First-principles data

When the first intermediate along the pathway for aqueous Si–Ge cleavage by HF in SiGe modeled as the Si(GeH3)(OH)F-GeH3 cluster (3 further explicit waters, etchant at 1 mol/L, associative path; at this point: adduct) is calculated with ωB97M-V/SMD//B3LYP-D4, the Wiberg bond order (WBO) of the silicon–germanium bond to the leaving group is 0.90, the IAO charge on the central Si atom is 1.25 e and the q_IAO(leaving Ge) is 0.15 e.